Relaxed structures from a DFT study of a Mo vacancy near the interface of amorphous HfO2 on monolayer MoS2

They can include metastable forms and reference structures, such as a clean host or a free molecule. Learned potentials proposed many of the starting structures, and made any amorphous part.

A periodic cell (H8Hf46Mo15O96S32, charge +4), relaxed in r2SCAN+rVV10:
197
Lattice="12.6898 0 0 0 10.9897 0 0 0 19.6023" pbc="T T T"
S 1.097 1.61 1.522
S 7.464 1.647 1.532
S 4.325 1.681 1.523
S 5.861 4.375 1.542
S 4.242 7.141 1.531
S 7.442 7.105 1.516
S 5.867 9.904 1.511
S 9.048 9.891 1.521
S 2.814 9.994 1.451
S 10.616 1.661 1.551
S 2.699 4.319 1.551
S 9.034 4.383 1.555
S 12.223 4.389 1.574
S 1.161 7.044 1.575
S 10.664 7.12 1.576
S 12.559 9.665 2.237
Mo 2.749 0.705 3.035
Mo 5.879 0.722 3.084
Mo 9.044 0.712 3.093
Mo 12.174 0.853 3.131
Mo 1.116 3.425 3.122
Mo 4.289 3.463 3.118
Mo 7.45 3.475 3.103
Mo 10.604 3.479 3.128
Mo 2.675 6.153 3.074
Mo 5.848 6.217 3.079
Mo 9.026 6.212 3.102
Mo 10.499 8.917 3.127
Mo 4.298 8.999 3.082
Mo 7.429 8.951 3.051
Mo 12.236 6.168 3.194
S 12.36 9.819 4.374
S 4.248 7.149 4.625
S 7.414 7.14 4.637
S 2.734 9.838 4.587
S 5.884 9.875 4.639
S 8.96 9.859 4.62
S 1.111 1.591 4.669
S 4.287 1.602 4.65
S 7.444 1.637 4.655
S 10.568 1.647 4.692
S 12.203 4.324 4.699
S 2.704 4.355 4.683
S 5.866 4.405 4.66
S 9.013 4.402 4.68
S 1.078 7.038 4.669
S 10.578 7.128 4.697
H 8.989 10.045 6.755
O 11.91 10.528 7.031
O 2.555 1.99 7.164
O 12.115 2.481 7.203
H 9.172 3.329 7.181
H 11.154 7.377 7.161
O 12.099 7.444 7.351
O 9.197 10.747 7.377
H 6.354 5.33 7.456
O 6.802 6.193 7.537
Hf 10.789 1.102 7.558
O 1.63 4.728 7.599
O 3.69 6.551 7.617
O 5.364 3.803 7.792
O 4.354 9.739 7.773
O 9.086 2.707 7.922
O 1.939 9.736 7.894
O 5.216 1.021 8.231
Hf 3.143 0.451 8.276
Hf 1.071 2.787 8.255
Hf 3.647 4.671 8.285
O 11.082 4.9 8.338
Hf 0.001 9.246 8.338
O 7.631 8.91 8.447
Hf 0.155 5.797 8.546
Hf 3.293 8.179 8.584
Hf 6.635 2.501 8.652
Hf 6.029 10.135 8.824
O 1.312 7.502 8.989
O 7.553 0.601 9.245
O 1.05 1.047 9.216
Hf 7.274 6.985 9.244
O 10.615 0.585 9.441
O 9.19 6.333 9.389
O 10.76 8.753 9.369
Hf 9.162 9.975 9.412
O 7.55 4.298 9.544
O 5.36 8.029 9.524
O 2.917 3.147 9.561
Hf 9.656 4.296 9.632
O 0.549 4.149 9.832
O 3.808 5.428 10.172
O 3.198 0.127 10.28
O 0.461 9.678 10.289
O 12.289 6.474 10.449
O 6 2.463 10.514
O 11.195 3.099 10.578
O 3.1 8.222 10.695
O 8.504 8.446 10.827
O 5.822 10.508 10.752
Hf 10.288 7.27 10.929
O 8.638 2.577 11.001
Hf 1.21 0.471 11.134
O 6.553 6.146 11.057
Hf 0.923 7.937 11.139
Hf 10.38 1.472 11.329
Hf 4.676 6.932 11.253
O 8.947 10.852 11.305
Hf 7.158 0.976 11.412
O 10.327 5.261 11.368
Hf 3.066 3.881 11.485
Hf 6.912 4.085 11.559
Hf 12.267 4.595 11.657
Hf 4.082 10.142 11.841
O 1.593 5.255 11.932
O 1.86 2.218 12.078
O 11.698 8.213 12.11
O 12.116 0.676 12.207
O 4.986 4.126 12.319
O 2.089 10.149 12.429
O 5.265 8.54 12.466
Hf 8.331 9.211 12.756
O 4.584 0.568 13.041
O 6.951 2.34 13.031
O 8.272 4.599 13.028
O 9.359 7.312 12.975
O 1.583 7.783 12.986
O 3.832 6.451 13.086
O 7.18 10.78 13.151
O 9.886 1.606 13.307
O 12.368 3.488 13.371
O 10.016 9.754 13.543
O 12.267 6.059 13.602
O 2.877 3.927 13.689
Hf 1.883 5.985 13.956
Hf 11.135 7.859 14.048
Hf 11.27 0.263 14.129
Hf 1.4 2.517 14.123
O 6.106 5.87 14.191
Hf 8.612 2.937 14.276
Hf 5.088 7.653 14.306
Hf 1.681 9.359 14.344
Hf 5.973 0.813 14.431
Hf 8.136 6.209 14.384
O 7.258 8.237 14.37
Hf 4.737 4.377 14.456
O 12.333 9.497 14.548
O 1.771 0.461 14.638
O 3.638 9.036 14.808
O 10.079 6.097 15.125
O 4.888 2.422 15.155
Hf 11.655 4.711 15.152
O 12.523 1.669 15.339
O 1.023 4.491 15.308
O 1.456 7.449 15.343
O 3.536 5.771 15.447
O 7.616 1.696 15.537
O 10.275 3.19 15.466
O 7.902 4.451 15.52
O 5.799 10.244 15.673
O 10.288 0.46 15.846
O 9.983 8.647 15.899
O 2.345 2.511 16.103
O 5.328 7.732 16.334
O 12.071 6.501 16.374
O 7.936 6.867 16.48
Hf 7.163 8.83 16.549
O 5.369 4.436 16.619
O 1.724 9.6 16.612
Hf 1.385 0.638 16.693
Hf 3.986 9.435 16.823
Hf 11.305 2.029 17.038
Hf 4.318 2.378 17.109
Hf 10.249 7.028 17.098
O 11.92 4.026 17.155
Hf 0.921 7.661 17.217
O 8.172 10.445 17.21
O 3.427 0.451 17.292
Hf 1.313 3.914 17.276
Hf 7.266 5.014 17.328
O 12.149 0.052 17.396
Hf 3.886 5.92 17.429
Hf 10.323 10.081 17.378
Hf 7.821 1.483 17.506
O 1.71 5.851 17.829
O 3.145 7.846 17.782
O 11.708 8.398 17.932
O 5.886 1.488 17.952
O 0.612 2.127 18.002
O 3.327 3.92 18.06
O 5.75 9.331 18.137
O 9.834 1.222 18.227
O 7.885 3.373 18.16
O 9.256 5.59 18.243
O 9.087 8.422 18.314
O 5.734 6.09 18.527
H 5.951 10.206 18.503
H 9.639 4.766 18.568
H 5.889 6.988 18.851
H 8.956 8.126 19.218

A periodic cell (H8Hf46Mo15O96S32, charge +4), relaxed in r2SCAN+rVV10:
197
Lattice="12.6898 0 0 0 10.9897 0 0 0 19.6023" pbc="T T T"
S 7.717 1.147 1.545
S 2.957 3.828 1.544
S 6.124 3.897 1.529
S 9.302 3.909 1.534
S 12.477 3.853 1.533
S 4.524 6.647 1.53
S 7.713 6.667 1.531
S 4.536 1.127 1.573
S 10.878 1.155 1.607
S 10.898 6.694 1.555
S 3.072 9.424 1.563
S 6.2 9.413 1.568
S 9.322 9.418 1.621
S 1.361 1.108 1.656
S 12.569 9.389 1.919
S 1.388 6.829 1.966
Mo 6.142 0.245 3.129
Mo 4.561 2.979 3.119
Mo 7.71 2.991 3.084
Mo 10.871 3.01 3.128
Mo 3.082 5.595 3.101
Mo 12.357 5.621 3.091
Mo 6.131 5.749 3.086
Mo 9.285 5.757 3.089
Mo 4.578 8.53 3.055
Mo 7.715 8.46 3.144
Mo 3.008 0.241 3.217
Mo 9.274 0.254 3.153
Mo 12.409 0.31 3.234
Mo 1.369 3.003 3.163
Mo 10.828 8.521 3.214
S 1.389 6.986 4.062
S 9.267 3.938 4.649
S 4.547 6.663 4.65
S 1.353 1.171 4.741
S 4.597 1.191 4.711
S 7.693 1.189 4.689
S 10.793 1.232 4.726
S 2.987 3.881 4.719
S 6.152 3.92 4.652
S 12.459 3.917 4.71
S 7.703 6.629 4.674
S 10.856 6.629 4.691
S 6.114 9.396 4.698
S 9.234 9.4 4.72
S 2.988 9.456 4.664
S 12.372 9.5 4.921
O 11.873 9.877 6.355
H 10.078 10.271 6.75
O 2.429 2.094 7.185
H 8.612 3.822 7.204
O 12.046 2.257 7.253
H 10.892 7.366 7.309
O 9.525 10.885 7.26
H 6.213 5.547 7.427
O 11.851 7.355 7.428
O 6.706 6.381 7.521
O 3.545 6.655 7.541
Hf 10.266 1.751 7.648
O 1.444 4.763 7.555
O 8.564 2.991 7.705
O 5.225 3.974 7.735
O 1.818 9.829 7.832
O 4.261 9.846 7.755
O 5.103 1.151 8.212
Hf 3.483 4.772 8.24
Hf 3.046 0.544 8.271
Hf 0.972 2.831 8.342
O 10.894 4.675 8.36
O 7.577 9.066 8.437
Hf 12.679 9.122 8.361
Hf 6.448 2.668 8.618
Hf 12.626 5.725 8.553
Hf 3.223 8.263 8.556
Hf 5.958 10.265 8.781
O 1.19 7.533 8.875
O 7.521 0.758 9.059
O 1.013 1.09 9.255
Hf 7.194 7.096 9.256
O 10.728 9.019 9.292
Hf 9.084 10.169 9.347
O 10.436 0.94 9.389
O 9.153 6.52 9.394
O 2.868 3.23 9.528
O 5.264 8.146 9.502
O 7.41 4.547 9.579
Hf 9.511 4.5 9.82
O 0.506 4.259 9.902
O 3.677 5.573 10.102
O 3.153 0.189 10.249
O 0.468 9.675 10.273
O 12.143 6.598 10.374
O 5.902 2.608 10.501
O 11.068 3.301 10.72
O 2.981 8.271 10.657
O 5.827 10.657 10.709
O 8.472 8.649 10.8
O 8.54 2.748 10.947
Hf 10.21 7.472 10.939
O 6.464 6.343 11.098
O 8.861 0.047 11.247
Hf 1.144 0.527 11.171
Hf 0.879 7.922 11.161
Hf 4.558 7.026 11.268
Hf 7.093 1.167 11.405
Hf 10.314 1.629 11.365
Hf 2.888 4.035 11.417
O 10.235 5.483 11.455
Hf 6.761 4.259 11.566
Hf 12.18 4.764 11.702
Hf 4.065 10.303 11.824
O 1.497 5.534 11.904
O 1.771 2.328 12.06
O 11.652 8.334 12.098
O 12.034 0.773 12.174
O 4.823 4.346 12.249
O 5.182 8.681 12.425
O 2.104 10.304 12.46
Hf 8.263 9.396 12.735
O 4.579 0.759 12.964
O 6.857 2.529 13.006
O 8.165 4.77 12.996
O 9.278 7.499 12.961
O 1.488 7.962 13.013
O 3.744 6.636 13.136
O 7.141 10.981 13.147
O 9.803 1.772 13.308
O 12.316 3.636 13.381
O 9.961 9.923 13.496
O 2.751 4.106 13.641
O 12.192 6.208 13.601
Hf 1.785 6.151 13.981
Hf 1.335 2.657 14.135
Hf 11.06 8.021 14.052
Hf 11.195 0.427 14.157
O 6.008 6.036 14.183
Hf 8.535 3.122 14.274
Hf 5.036 7.853 14.3
O 7.18 8.412 14.344
Hf 5.903 0.991 14.428
Hf 4.617 4.561 14.438
Hf 8.048 6.381 14.359
Hf 1.617 9.53 14.365
O 12.259 9.66 14.548
O 1.712 0.617 14.651
O 3.572 9.203 14.815
O 4.784 2.594 15.119
O 9.993 6.259 15.097
Hf 11.569 4.867 15.168
O 0.934 4.658 15.323
O 12.454 1.836 15.354
O 1.397 7.613 15.363
O 7.523 1.885 15.513
O 10.19 3.357 15.46
O 7.82 4.629 15.493
O 3.409 5.877 15.48
O 5.724 10.406 15.644
O 10.19 0.626 15.824
O 9.917 8.815 15.866
O 2.27 2.685 16.106
O 11.981 6.683 16.339
O 5.254 7.899 16.333
O 7.858 7.033 16.445
O 5.288 4.592 16.604
Hf 7.093 9.004 16.552
O 1.647 9.76 16.628
Hf 1.293 0.805 16.713
Hf 3.904 9.6 16.83
Hf 11.228 2.187 17.042
Hf 4.241 2.552 17.091
Hf 10.157 7.2 17.078
O 11.832 4.196 17.164
Hf 0.819 7.826 17.221
O 8.088 10.63 17.167
O 3.352 0.619 17.291
Hf 1.226 4.084 17.287
Hf 7.197 5.174 17.304
O 12.075 0.213 17.413
Hf 3.808 6.079 17.438
Hf 10.255 10.266 17.359
Hf 7.754 1.658 17.485
O 3.078 8.001 17.794
O 5.812 1.665 17.928
O 1.596 6.027 17.894
O 11.598 8.541 17.94
O 0.549 2.307 18.018
O 7.824 3.544 18.14
O 3.25 4.097 18.069
O 5.668 9.537 18.132
O 9.753 1.38 18.215
O 9.174 5.762 18.236
O 8.942 8.597 18.244
O 5.689 6.25 18.504
H 5.861 10.426 18.471
H 9.551 4.932 18.554
H 5.847 7.157 18.802
H 8.82 8.356 19.167

A periodic cell (H8Hf46Mo15O96S32, charge +2), relaxed in r2SCAN+rVV10:
197
Lattice="12.6898 0 0 0 10.9897 0 0 0 19.6023" pbc="T T T"
S 2.901 3.952 1.54
S 12.377 3.965 1.54
S 1.29 6.739 1.54
S 4.494 1.28 1.594
S 7.655 1.294 1.582
S 10.81 1.282 1.649
S 6.063 4.04 1.566
S 9.242 4.03 1.59
S 4.455 6.793 1.565
S 7.639 6.789 1.575
S 10.805 6.808 1.574
S 9.256 9.547 1.638
S 3.003 9.581 1.568
S 6.112 9.553 1.596
S 1.291 1.22 1.658
S 12.503 9.522 1.91
Mo 4.492 3.118 3.135
Mo 7.641 3.131 3.132
Mo 2.919 5.764 3.067
Mo 12.357 5.779 3.066
Mo 6.047 5.876 3.126
Mo 9.224 5.874 3.131
Mo 4.495 8.665 3.106
Mo 2.953 0.371 3.201
Mo 6.079 0.386 3.156
Mo 9.207 0.386 3.179
Mo 12.344 0.402 3.248
Mo 1.296 3.123 3.154
Mo 10.813 3.126 3.176
Mo 7.64 8.609 3.156
Mo 10.789 8.617 3.215
S 1.325 7.507 3.432
S 1.3 1.29 4.731
S 4.521 1.328 4.723
S 7.626 1.319 4.726
S 2.89 4.051 4.691
S 6.065 4.059 4.686
S 9.209 4.065 4.7
S 12.427 4.076 4.707
S 10.838 6.748 4.682
S 4.409 6.802 4.65
S 7.629 6.774 4.69
S 6.063 9.532 4.716
S 9.191 9.506 4.703
S 2.965 9.602 4.699
S 10.74 1.325 4.763
S 12.376 9.584 4.919
O 11.939 9.953 6.393
H 9.397 10.157 6.591
H 11.059 7.354 7.092
O 2.477 2.116 7.225
H 8.771 3.712 7.158
O 12.063 2.276 7.289
O 9.457 10.783 7.331
H 6.232 5.506 7.439
O 11.976 7.378 7.389
Hf 10.317 1.613 7.582
O 1.5 4.763 7.596
O 6.704 6.349 7.56
O 3.581 6.636 7.63
O 8.723 2.963 7.781
O 5.267 3.939 7.779
O 4.287 9.841 7.794
O 1.848 9.839 7.871
O 5.14 1.136 8.245
Hf 3.078 0.556 8.291
Hf 0.993 2.84 8.348
Hf 3.521 4.738 8.274
Hf 12.683 9.158 8.326
O 10.959 4.785 8.366
O 7.592 9.031 8.459
Hf 6.501 2.644 8.647
Hf 0.004 5.758 8.571
Hf 3.234 8.27 8.581
Hf 5.981 10.247 8.809
O 1.204 7.571 8.92
O 7.534 0.73 9.124
O 1.043 1.097 9.266
Hf 7.208 7.071 9.274
O 10.752 8.941 9.335
O 10.472 0.852 9.36
O 9.153 6.486 9.42
Hf 9.118 10.103 9.373
O 5.291 8.135 9.536
O 2.909 3.204 9.573
O 7.443 4.495 9.586
Hf 9.556 4.465 9.768
O 0.538 4.249 9.907
O 3.713 5.535 10.153
O 3.175 0.185 10.277
O 0.456 9.708 10.271
O 12.194 6.578 10.423
O 5.933 2.575 10.521
O 11.104 3.252 10.668
O 3.006 8.271 10.677
O 5.832 10.63 10.738
O 8.486 8.599 10.828
O 8.573 2.705 10.95
Hf 10.237 7.42 10.954
O 6.482 6.298 11.11
Hf 1.169 0.52 11.171
Hf 0.875 7.972 11.163
O 8.901 0.001 11.263
Hf 10.341 1.592 11.339
Hf 4.584 7.013 11.271
Hf 7.131 1.124 11.407
O 10.266 5.425 11.436
Hf 2.946 3.996 11.456
Hf 6.806 4.218 11.579
Hf 12.217 4.719 11.691
Hf 4.072 10.267 11.843
O 1.528 5.446 11.946
O 1.802 2.297 12.085
O 11.663 8.326 12.115
O 12.056 0.754 12.173
O 4.878 4.276 12.293
O 5.205 8.653 12.45
O 2.096 10.252 12.452
Hf 8.284 9.347 12.755
O 4.571 0.707 13.011
O 6.895 2.478 13.014
O 8.202 4.728 13.013
O 9.307 7.449 12.978
O 1.51 7.914 13.013
O 3.769 6.593 13.128
O 7.157 10.932 13.149
O 9.83 1.742 13.289
O 12.334 3.595 13.38
O 9.975 9.884 13.515
O 12.207 6.174 13.611
O 2.797 4.054 13.678
Hf 1.813 6.107 13.984
Hf 1.357 2.616 14.146
Hf 11.084 7.982 14.072
Hf 11.209 0.398 14.154
O 6.038 5.997 14.189
Hf 8.563 3.075 14.286
Hf 5.052 7.801 14.313
Hf 5.93 0.941 14.44
Hf 8.075 6.339 14.382
O 7.205 8.366 14.359
Hf 1.632 9.486 14.37
Hf 4.657 4.513 14.462
O 12.279 9.629 14.547
O 1.736 0.571 14.653
O 3.587 9.153 14.822
O 4.818 2.544 15.135
O 10.017 6.211 15.117
Hf 11.592 4.823 15.171
O 0.96 4.615 15.324
O 12.475 1.793 15.354
O 1.402 7.572 15.362
O 7.551 1.837 15.523
O 10.214 3.312 15.46
O 7.836 4.583 15.502
O 3.448 5.861 15.478
O 5.742 10.355 15.648
O 10.205 0.584 15.814
O 9.961 8.759 15.869
O 2.29 2.635 16.107
O 5.271 7.852 16.342
O 12.009 6.626 16.356
O 7.882 6.991 16.463
O 5.314 4.554 16.602
Hf 7.105 8.953 16.577
O 1.668 9.714 16.63
Hf 1.306 0.758 16.715
Hf 3.921 9.554 16.84
Hf 11.253 2.137 17.046
Hf 4.259 2.497 17.101
Hf 10.194 7.158 17.102
O 11.855 4.147 17.16
Hf 0.847 7.78 17.232
O 8.109 10.577 17.157
O 3.37 0.571 17.291
Hf 1.249 4.034 17.291
Hf 7.228 5.126 17.324
O 12.1 0.164 17.412
Hf 3.834 6.034 17.447
Hf 10.288 10.229 17.358
Hf 7.776 1.603 17.498
O 3.092 7.953 17.789
O 5.833 1.615 17.922
O 1.625 5.976 17.89
O 11.639 8.495 17.941
O 0.569 2.263 18.011
O 7.854 3.488 18.134
O 3.274 4.051 18.051
O 5.683 9.481 18.133
O 9.776 1.321 18.205
O 9.195 5.71 18.232
O 8.994 8.563 18.257
O 5.704 6.168 18.51
H 5.871 10.348 18.525
H 9.569 4.907 18.614
H 5.87 7.012 18.949
H 8.894 8.4 19.201

A periodic cell (H8Hf46Mo15O96S32, charge +2), relaxed in r2SCAN+rVV10:
197
Lattice="12.6898 0 0 0 10.9897 0 0 0 19.6023" pbc="T T T"
S 2.845 4.041 1.509
S 12.286 4.028 1.485
S 5.983 4.077 1.54
S 7.567 6.837 1.524
S 4.366 6.862 1.524
S 10.745 6.873 1.499
S 1.224 1.337 1.61
S 4.366 1.308 1.576
S 7.577 1.321 1.57
S 10.794 1.304 1.618
S 9.167 4.072 1.556
S 5.968 9.591 1.574
S 9.206 9.593 1.594
S 1.219 6.871 1.669
S 2.663 9.535 1.75
S 12.56 9.523 1.871
Mo 2.783 5.838 2.988
Mo 12.343 5.834 2.953
Mo 5.971 0.415 3.134
Mo 9.17 0.421 3.142
Mo 1.223 3.209 3.116
Mo 4.409 3.166 3.122
Mo 7.569 3.174 3.104
Mo 10.744 3.174 3.138
Mo 5.975 5.923 3.08
Mo 9.161 5.928 3.079
Mo 7.56 8.647 3.109
Mo 10.795 8.648 3.128
Mo 4.369 8.697 3.099
Mo 2.778 0.497 3.199
Mo 12.387 0.494 3.243
S 4.299 6.818 4.598
S 7.565 6.824 4.643
S 10.84 6.786 4.603
S 9.166 9.523 4.631
S 7.561 1.344 4.682
S 4.421 1.372 4.72
S 10.706 1.373 4.732
S 1.244 1.46 4.744
S 2.802 4.147 4.655
S 5.994 4.112 4.651
S 9.143 4.123 4.659
S 12.359 4.168 4.651
S 5.981 9.556 4.683
S 1.37 8.364 4.905
S 12.409 9.634 4.885
S 2.948 9.712 4.911
O 12.056 9.943 6.348
H 9.373 10.175 6.545
H 8.751 3.714 7.132
O 2.487 2.081 7.229
H 10.999 7.341 7.211
O 12.087 2.247 7.281
O 9.551 10.747 7.309
H 6.255 5.498 7.421
O 11.942 7.362 7.419
O 6.736 6.335 7.547
Hf 10.326 1.623 7.554
O 1.511 4.737 7.592
O 3.605 6.622 7.608
O 8.71 2.953 7.74
O 5.284 3.924 7.768
O 4.31 9.818 7.808
O 1.877 9.822 7.894
O 5.161 1.117 8.238
Hf 3.106 0.537 8.303
Hf 1.01 2.811 8.35
Hf 3.535 4.724 8.254
O 10.977 4.733 8.359
O 7.621 9.018 8.441
Hf 0.036 9.121 8.366
Hf 6.519 2.63 8.63
Hf 0.012 5.726 8.558
Hf 3.272 8.24 8.594
Hf 6.01 10.231 8.803
O 1.233 7.534 8.908
O 7.559 0.712 9.097
O 10.474 0.859 9.336
O 1.055 1.073 9.278
Hf 7.236 7.053 9.265
O 10.784 8.941 9.344
O 9.187 6.473 9.403
Hf 9.144 10.096 9.354
O 5.317 8.107 9.533
O 2.934 3.187 9.56
O 7.464 4.487 9.577
Hf 9.574 4.449 9.77
O 0.569 4.234 9.913
O 3.718 5.533 10.128
O 3.2 0.171 10.285
O 0.5 9.66 10.288
O 12.203 6.558 10.402
O 5.957 2.56 10.507
O 11.127 3.241 10.669
O 3.034 8.243 10.687
O 5.862 10.612 10.731
O 8.507 8.587 10.811
O 8.596 2.692 10.933
Hf 10.257 7.411 10.948
O 6.514 6.284 11.103
Hf 1.196 0.498 11.182
Hf 0.909 7.911 11.176
O 8.92 10.978 11.246
Hf 10.365 1.575 11.323
Hf 4.613 6.978 11.279
Hf 7.154 1.114 11.397
Hf 2.943 3.996 11.434
O 10.282 5.413 11.434
Hf 6.821 4.205 11.568
Hf 12.229 4.708 11.69
Hf 4.1 10.243 11.842
O 1.54 5.474 11.931
O 1.819 2.287 12.075
O 11.691 8.295 12.109
O 12.075 0.733 12.16
O 4.884 4.29 12.26
O 5.24 8.631 12.44
O 2.133 10.242 12.463
Hf 8.3 9.335 12.742
O 4.602 0.692 12.996
O 6.91 2.473 12.998
O 8.219 4.716 12.999
O 9.325 7.438 12.966
O 1.529 7.908 13.024
O 3.786 6.588 13.133
O 7.186 10.928 13.141
O 9.849 1.73 13.272
O 12.357 3.585 13.372
O 9.995 9.87 13.495
O 12.228 6.162 13.612
O 2.807 4.052 13.656
Hf 1.829 6.099 13.99
Hf 11.225 0.387 14.144
Hf 1.376 2.607 14.14
Hf 11.099 7.972 14.064
O 6.055 5.986 14.176
Hf 8.584 3.066 14.271
Hf 5.077 7.796 14.311
Hf 5.951 0.93 14.432
Hf 8.095 6.327 14.371
O 7.228 8.355 14.351
Hf 1.649 9.477 14.376
Hf 4.669 4.509 14.45
O 12.295 9.62 14.536
O 1.755 0.562 14.648
O 3.605 9.138 14.816
O 4.832 2.535 15.116
O 10.037 6.203 15.107
Hf 11.61 4.812 15.172
O 12.493 1.782 15.342
O 0.978 4.599 15.317
O 10.233 3.301 15.448
O 1.414 7.561 15.368
O 7.571 1.828 15.506
O 7.855 4.571 15.487
O 3.461 5.844 15.473
O 5.761 10.335 15.626
O 10.222 0.571 15.8
O 9.979 8.747 15.855
O 2.31 2.624 16.096
O 5.291 7.838 16.34
O 12.026 6.605 16.368
O 7.898 6.977 16.45
O 5.329 4.542 16.583
Hf 7.125 8.94 16.572
O 1.683 9.704 16.626
Hf 1.324 0.748 16.71
Hf 3.939 9.542 16.832
Hf 11.272 2.123 17.036
Hf 4.279 2.486 17.087
Hf 10.209 7.147 17.095
O 8.127 10.568 17.138
O 11.875 4.129 17.154
Hf 0.864 7.766 17.24
O 3.387 0.559 17.28
Hf 1.272 4.021 17.284
Hf 7.241 5.113 17.31
Hf 10.305 10.217 17.347
O 12.116 0.154 17.399
Hf 3.845 6.023 17.445
Hf 7.797 1.593 17.482
O 3.11 7.947 17.785
O 5.851 1.59 17.898
O 1.656 5.961 17.859
O 11.647 8.491 17.928
O 0.59 2.249 18.004
O 3.295 4.032 18.043
O 7.861 3.476 18.122
O 5.7 9.497 18.117
O 9.79 1.313 18.186
O 9.208 5.695 18.214
O 8.997 8.551 18.238
O 5.716 6.136 18.503
H 5.882 10.383 18.47
H 9.581 4.897 18.608
H 5.883 6.948 18.997
H 8.892 8.389 19.181
